First-principles data

| Crystal | Case | Functional | Remark | Shortest Al–O interatomic distance across the interface [Å] | Shortest Al–Si interatomic distance across the interface [Å] | Shortest Cu–O interatomic distance across the interface [Å] | Shortest Cu–Si interatomic distance across the interface [Å] |
|---|---|---|---|---|---|---|---|
| coincidence interface of Al-terminated θ-CuAl2(001) with O-terminated α-quartz SiO2(0001) | 3:5 heterointerface supercell, azimuthal angle 15°, misfit strain of 3.5% and -0.4% accommodated in SiO2 | DFT (r2SCAN) | an idealized interface; the partner is strained, as a thick film wouldn't be; a lower structure may exist; the partner has distorted | 1.76 | 2.87 | 3.07 | 4.09 |